We ran DFT-r2SCAN on NiMg₂Ge₂ (311̄) (C2/m) (without spin polarization) and found that its work function is 4.05 eV.
When RuTaP (112) (Pnma) is calculated with DFT-r2SCAN, the work function is 4.46 eV.
When RuTcZr₂ (110) (Fm3̄m) is calculated with DFT-r2SCAN, the work function is 4.21 eV.
We ran r2SCAN+rVV10 on SnRhS (001) (P2₁/c) and found that its work function is 4.82 eV.
We ran DFT-r2SCAN on IrMo₂B₂ (110) (Pnnm) and found that its work function is 4.47 eV.
When Sc₄AsSe₃ (102) (Pmmm) is calculated with r2SCAN+rVV10, the work function is 3.19 eV.
We ran DFT-r2SCAN on GaMnV₆ (312) (Pm3̄) and found that its work function is 3.89 eV.
We ran DFT-r2SCAN on PdSc₂Ge (331) (Fm3̄m) and found that its work function is 3.53 eV.
We ran DFT-r2SCAN on the (110) surface of Li2PtGa (F-43m) and found that its work function is 3.80 eV.
When Fe₂ScSiC (102) (Cmcm) is calculated with DFT-r2SCAN, the work function is 4.34 eV.
We ran DFT-PBEsol on Ga₆Co₅ (011) (Immm) (without spin polarization) and found that its work function is 4.28 eV.
When the (107) surface of LiMg2Ag2 (I4/mmm) is calculated with DFT-r2SCAN, the work function is 3.63 eV.
When the (116) surface of Ca2Pt7GaP3 (I-4m2) is calculated with DFT-r2SCAN, the work function is 4.43 eV.
We ran DFT-r2SCAN on CuPS (100) (Pnma) and found that its work function is 4.39 eV.
When Rh₃SmC (110) (Pm3̄m) is calculated with DFT-r2SCAN, the work function is 3.67 eV.
We ran DFT-r2SCAN on Sc₄As₃S (011̄8) (R3̄m) and found that its work function is 3.67 eV.
We ran r2SCAN+rVV10 on AlRh₃Y₂ (202̄5) (R3̄m) and found that its work function is 3.65 eV.
When PdBa₂O₄ (001) (I4/mmm) is calculated with DFT-r2SCAN, the work function is 3.28 eV.
We ran DFT-r2SCAN on Ir₂Mn (201) (Cmmm) and found that its work function is 4.53 eV.
When W₂Nb₃Ta₈ (001) (P1̄) is calculated with DFT-r2SCAN, the work function is 3.62 eV.
When the (112) surface of CaAg2Bi2 (P4/nmm) is calculated with r2SCAN+rVV10, the work function is 4.19 eV.
When Ru₃Ge₇ (111) (Im3̄m) is calculated with DFT-r2SCAN, the work function is 4.60 eV.
When In₅Hg₄Se (101̄) (R3̄m) is calculated with r2SCAN+rVV10, the work function is 4.07 eV.
We ran DFT-r2SCAN on the (103) surface of LaAu2Al2 (P4/nmm) and found that its work function is 3.84 eV.